Fe4Co3Ni in Pmm2; DFT (PBEsol); first-shell Ni bond distance (max.) 2.548 Å
PtNiS2 in Pmmm, +3% biaxial strain in the (001) plane; DFT (PBEsol); first-shell Ni bond distance (max.) 2.181 Å; ε_⊥ (normal to the (001) plane) -2.372 %
NiPdGe2 in Pmn21, No. 31, +1% strain applied along the [010] axis; DFT (PBE); first-shell Ni bond distance (max.) 3.012 Å
MnP-type NiSi, -1.5% isotropic strain within the (001) plane; r2SCAN meta-GGA; first-shell Ni bond distance (max.) 2.698 Å; ε_⊥ (normal to the (001) plane) 1.315 %